[OFR2] V2NbTaN4 (P-6m2), O(N) center (next to 3 Ta and 3 V), 1/16 substitution: density of states within about 0.4 eV of the Fermi level = 0.289 states/eV per atom
[HSE06] CuPt7Ca2P3 (I-4m2): density of states within about 0.4 eV of the Fermi level = 0.303 states/eV per atom
[HSE06] NbMoPt14 (P4/mmm), neutral N interstitial, 32-atom cell: density of states within about 0.4 eV of the Fermi level = 0.556 states/eV per atom
[BEEF-vdW] Ti4GeN3 (P6_3/mmc), In(Ge) center, x_In = 16.7%: density of states within about 0.4 eV of the Fermi level = 0.453 states/eV per atom
[r2SCAN+SOC] AlRu4Ta3 (P4/mmm), Si(Al) center, 1/4 substitution: density of states within about 0.4 eV of the Fermi level = 0.509 states/eV per atom
[HSE06] W2VCN2 (P-6m2), neutral Va(V) center, periodic cell with 24 atoms: density of states within about 0.4 eV of the Fermi level = 0.216 states/eV per atom
[r2SCAN] W2VSnS8 (Imm2), neutral S vacancy (site 4 of 4), 24-atom cell (remark: doubtful: the average over energy may be far from the value at the Fermi level itself, and can even change the other way): density of states within about 0.4 eV of the Fermi level = 0.116 states/eV per atom, spin polarisation near the Fermi level = 69.26 %
[LDA] Al3Mn (P4_2/mnm): density of states within about 0.4 eV of the Fermi level = 0.531 states/eV per atom, spin polarisation near the Fermi level = 13.36 %, largest spin moment on one atom = 0.659 μB
[r2SCAN] CaMgIn (I4/mmm), neutral In vacancy, 30-atom cell: density of states within about 0.4 eV of the Fermi level = 0.589 states/eV per atom
[PBEsol] Ag4Cu3Al (R3m), Au substituting for Ag (site 1 of 4), 1 in 16: density of states within about 0.4 eV of the Fermi level = 0.285 states/eV per atom
[PBEsol] Cu2SrO3 (Cmmm), N(O) center (3-fold site), 1/18 substitution: density of states within about 0.4 eV of the Fermi level = 0.354 states/eV per atom
[PBEsol] ScPt6Zn (P4/mmm), Mg substituting for Zn, 1 in 4: density of states within about 0.4 eV of the Fermi level = 0.676 states/eV per atom
[PBEsol] W2Hf2C3Si (P6_3/mmc), Nb(W) center, x_Nb = 8.33%: density of states within about 0.4 eV of the Fermi level = 0.348 states/eV per atom
[PBEsol] AgLa2F8 (C2/m), Ba(La) center, 1/6 substitution: density of states within about 0.4 eV of the Fermi level = 0.232 states/eV per atom
[r2SCAN] La2Cu2Ga (P4/mbm), Zn substituting for Ga, 1 in 6: density of states within about 0.4 eV of the Fermi level = 0.705 states/eV per atom
[HSE06+D3(BJ)] ordered PtSe1.6Te0.4 (P3m1): density of states within about 0.4 eV of the Fermi level = 0.238 states/eV per atom